Computed values

Formula & Symmetry & System & Method & Electron band mass [m0] \\
\hline
Mg2SeI2 & R-3m & sheet, 3 layers & optB88-vdW & 0.32 \\
ScSe$_2$ & P-1 & two-dimensional (2D) nanosheet, 1-layer & rVV10 & 0.94 \\